Simulation summary

PBEsol ΔSCF on r2SCAN+rVV10 geometries predicts that a Pt atom (bonded to 8 C) of intact adsorbed Pt(MeCp)Me3 on hydroxylated monoclinic ZrO2(-111) surface (4.5 bridging OH/nm²) (adsorbate coverage of 0.75 per nm²) (remark: not checked against measurements; less sure for a transition metal in a compound) has a core-level Pt 4f7/2 binding-energy shift (relative to Pt bonded to 8 C in gaseous Pt(MeCp)Me3) of -0.68 eV.